| formula | space group | method | bulk modulus B [GPa] |
|---|---|---|---|
| CaZrO₂S | P4/mmm | MACE-MPA-0 (machine-learned potential) | 77 |